Computed values

[DFT-r2SCAN] indium zinc oxide (amorphous, 2 In per 1 Zn), In atom (bonded to 5 O; 2.68 Å from the defect) at interstitial H (charge +1; as a hydroxyl; nearest metals Zn at 2.3 Å, Zn at 2.4 Å, In at 2.7 Å, Zn at 2.9 Å and In at 2.9 Å) (remark: such values missed their lab check, which had only other elements; a learned potential made the glass): QCC C_Q for In-115 = 119 MHz, EFG asymmetry parameter η = 0.42